Computed values

ZrPd15Bi4 (space group #123) by r²SCAN => atomic volume 17.0 Å³ per atom
Eu5Nb4O15 (space group #164) by r²SCAN => atomic volume 13.1 Å³ per atom